Calculated properties

clean TiSi2(001) with the C54 structure, reaction Ru(tmm)(CO)3 → Ru(tmm)(CO)2* + CO* (Ru(tmm)(CO)3 = tricarbonyl(trimethylenemethane)ruthenium) at a full inhibitor layer of 3-hexyne (bound by hexyne → C6H9* + H*; 2.6 per nm²), less one molecule per cell,, 1.57 nm² cell, gas at 10 Pa
functional: transition-state theory on rev-vdW-DF2//r2SCAN+rVV10
remark: not checked against measurements; other bonds change too; the slab has a lower form; with estimated vibrations
log10 of the backward rate constant (s⁻¹) at 250 °C: 10.1

amorphous SiO2 with 4.1 OH per 100 Å² of surface, reaction O-H* + InCp → O-In* + CpH (InCp = (cyclopentadienyl)indium), 1.45 nm² cell, gas at 10 Pa
functional: transition-state theory on r2SCAN+rVV10
remark: this method missed its lab check on sticking probabilities; one patch of a glass that a learned potential made; the slab has a lower form
log10 of the backward rate constant (s⁻¹) at 250 °C: 7.8
log10 γ (γ = reaction probability per collision) at 250 °C: -2.8

bare (111) face of platinum, reaction MoCp2H2 → C10H11Mo* + H* (by C-H scission; MoCp2H2 = bis(cyclopentadienyl)dihydridomolybdenum), 1.07 nm² cell, gas at 10 Pa
functional: transition-state theory on rev-vdW-DF2//r2SCAN+rVV10
remark: this method missed its lab check on sticking probabilities; its electronic state is in doubt; with estimated vibrations
log10 of the backward rate constant (s⁻¹) at 250 °C: 2.8
log10 γ (γ = reaction probability per collision) at 250 °C: 0.0

Cu2O(100) with a bridging OH density of 5.6 nm⁻², as a model of the native oxide on Cu, reaction C6H11O* + H2O → C6H12O + OH* at a full inhibitor layer of 3-hexyne (bound by hexyne + H* → C6H11*; 2.8 per nm²), 1.43 nm² cell, gas at 10 Pa
functional: transition-state theory on optB88-vdW//r2SCAN+rVV10
remark: r2SCAN+rVV10 missed its lab check on layers' densities and losses; the reference surface relaxed to a lower form
log10 of the backward rate constant (s⁻¹) at 250 °C: 11.2
log10 γ (γ = reaction probability per collision) at 250 °C: -8.4

bare (0001) face of ruthenium, reaction Ru(EtCp)2 → C14H17Ru* + H* (by C-H scission; Ru(EtCp)2 = bis(ethylcyclopentadienyl)ruthenium), 1.01 nm² cell, gas at 10 Pa
functional: transition-state theory on r2SCAN+rVV10
remark: this method missed its lab check on sticking probabilities; a higher saddle may lie on the way; crowded by its periodic images
log10 of the backward rate constant (s⁻¹) at 250 °C: 7.6
log10 γ (γ = reaction probability per collision) at 250 °C: 0.0

bare W(110), reaction Mo(NMe2)4 → Mo(NMe2)3* + NMe2* (Mo(NMe2)4 = tetrakis(dimethylamido)molybdenum), 1.13 nm² cell, gas at 10 Pa
functional: transition-state theory on rev-vdW-DF2//r2SCAN+rVV10
remark: this method missed its lab check on sticking probabilities; a higher saddle may lie on the way; a lower, reacted state exists; other bonds change too
log10 of the backward rate constant (s⁻¹) at 250 °C: 4.0
log10 γ (γ = reaction probability per collision) at 250 °C: 0.0

native cobalt oxide, modelled as wurtzite CoO(0001) with 5.7 bridging OH/nm², reaction MoCl5 → MoCl4* + Cl*, 1.40 nm² cell, gas at 10 Pa
functional: transition-state theory on rev-vdW-DF2//r2SCAN+rVV10
remark: this method missed its lab check on sticking probabilities; a higher saddle may lie on the way; a lower path may exist; its electronic state is in doubt; other bonds change too; this method nearly closes the oxide's gap
log10 of the backward rate constant (s⁻¹) at 250 °C: 10.6

amorphous HfO2 with 6.7 OH per 100 Å² of surface, reaction [C4H9S]* + Hf(MeCp)2Me2 → Me* + [C4H9S]Hf(MeCp)2Me (Hf(MeCp)2Me2 = dimethylbis(methylcyclopentadienyl)hafnium) at a full inhibitor layer of butanethiol (bound by BuSH + OH* → C4H9S* + H2O; 3.3 per nm²), 1.19 nm² cell, gas at 10 Pa
functional: transition-state theory on rev-vdW-DF2//r2SCAN+rVV10
remark: not checked against measurements; an unconfirmed saddle; in the adsorbed product the ligand only bridges to the surface; one patch of a glass that a learned potential made; with estimated vibrations
log10 of the backward rate constant (s⁻¹) at 250 °C: 11.9

bare Mo(110), reaction Ru(EtCp)(NC4H4) → C11H12NRu* + H* (by C-H scission; Ru(EtCp)(NC4H4) = (ethylcyclopentadienyl)(pyrrolyl)ruthenium), 1.12 nm² cell, gas at 10 Pa
functional: transition-state theory on rev-vdW-DF2//r2SCAN+rVV10
remark: this method missed its lab check on sticking probabilities; with estimated vibrations
log10 of the backward rate constant (s⁻¹) at 250 °C: 1.4
log10 γ (γ = reaction probability per collision) at 250 °C: 0.0

bare Co(0001), reaction Ru(EtCp)(NC4H4) → C11H12NRu* + H* (by C-H scission; Ru(EtCp)(NC4H4) = (ethylcyclopentadienyl)(pyrrolyl)ruthenium), 0.84 nm² cell, gas at 10 Pa
functional: transition-state theory on rev-vdW-DF2//r2SCAN+rVV10
remark: this method missed its lab check on sticking probabilities; a higher saddle may lie on the way; crowded by its periodic images; with estimated vibrations
log10 of the backward rate constant (s⁻¹) at 250 °C: 8.4
log10 γ (γ = reaction probability per collision) at 250 °C: 0.0

bare TiN(100), reaction MoCl5 → MoCl4* + Cl* at a full inhibitor layer of acetylacetone (enol) (bound by Hacac → C5H7O2* + ½ H2; 3.4 per nm²), 1.78 nm² cell, gas at 10 Pa
functional: transition-state theory on rev-vdW-DF2//r2SCAN+rVV10
remark: not checked against measurements; a product has no bond to the surface, and might desorb; each molecule is taken to wait as the bound ion; with estimated vibrations
log10 of the backward rate constant (s⁻¹) at 400 °C: 4.8

a-Si3N4 surface bearing 4.3 NH2 groups and 4.3 NH groups per nm², reaction N-H* + Hf(OiPr)4 → N-Hf(OiPr)3* + iPrOH (Hf(OiPr)4 = tetraisopropoxohafnium) at a full inhibitor layer of acetic acid (bound by AcOH + NH2* → C2H3O2* + NH3; 4.3 per nm²), less one molecule per cell,, 1.16 nm² cell, gas at 10 Pa
functional: transition-state theory on rev-vdW-DF2//r2SCAN+rVV10
remark: not checked against measurements; its edge-sharing tetrahedra may be unusually reactive; one patch of a glass that a learned potential made; the slab has a lower form; with estimated vibrations
log10 of the backward rate constant (s⁻¹) at 250 °C: 10.3
log10 γ (γ = reaction probability per collision) at 250 °C: -10.9